Computed values

CaCuBi (space group P6_3/mmc, no. 194); r2SCAN+rVV10; average QTAIM atomic volume of Ca: 14.8 Å^3; average QTAIM atomic volume of Cu: 20.0 Å^3; average QTAIM atomic volume of Bi: 38.3 Å^3
Cu3ZrSe4 (space group Amm2, no. 38); r²SCAN; average QTAIM atomic volume of Cu: 14.5 Å^3; average QTAIM atomic volume of Zr: 13.7 Å^3; average QTAIM atomic volume of Se: 27.3 Å^3
monoclinic K3YF6; r²SCAN; average QTAIM atomic volume of K: 20.0 Å^3; average QTAIM atomic volume of Y: 12.3 Å^3; average QTAIM atomic volume of F: 18.5 Å^3
K2Po(OH)6 (space group R-3, no. 148); r²SCAN; average QTAIM atomic volume of K: 19.5 Å^3; average QTAIM atomic volume of Po: 16.0 Å^3; average QTAIM atomic volume of O: 17.4 Å^3; average QTAIM atomic volume of H: 1.9 Å^3
Dy2Co3Ge5 (space group C2/c, no. 15); r²SCAN; average QTAIM atomic volume of Dy: 15.8 Å^3; average QTAIM atomic volume of Co: 13.7 Å^3; average QTAIM atomic volume of Ge: 17.4 Å^3
CoAl4 (space group Cmmm, no. 65); r²SCAN; average QTAIM atomic volume of Co: 29.7 Å^3; average QTAIM atomic volume of Al: 11.2 Å^3
CrNi6Al (space group P4/mmm, no. 123); r²SCAN; average QTAIM atomic volume of Cr: 9.6 Å^3; average QTAIM atomic volume of Ni: 12.1 Å^3; average QTAIM atomic volume of Al: 5.1 Å^3
TmAlGe (space group Cmcm); r²SCAN; average QTAIM atomic volume of Tm: 16.1 Å^3; average QTAIM atomic volume of Al: 14.5 Å^3; average QTAIM atomic volume of Ge: 27.7 Å^3
HfTi2SnC (space group P4/mmm, no. 123); r²SCAN; average QTAIM atomic volume of Hf: 14.8 Å^3; average QTAIM atomic volume of Ti: 11.5 Å^3; average QTAIM atomic volume of Sn: 29.4 Å^3; average QTAIM atomic volume of C: 14.0 Å^3
K3CaNp2O9 (space group P3m1, no. 156); r2SCAN+U; average QTAIM atomic volume of K: 18.6 Å^3; average QTAIM atomic volume of Ca: 11.6 Å^3; average QTAIM atomic volume of Np: 13.6 Å^3; average QTAIM atomic volume of O: 15.5 Å^3
ScMg4 (space group I4/m, no. 87); r²SCAN; average QTAIM atomic volume of Sc: 21.4 Å^3; average QTAIM atomic volume of Mg: 23.4 Å^3
Sc2CuGa3 (space group Pmm2, no. 25); r²SCAN; average QTAIM atomic volume of Sc: 11.7 Å^3; average QTAIM atomic volume of Cu: 17.7 Å^3; average QTAIM atomic volume of Ga: 20.3 Å^3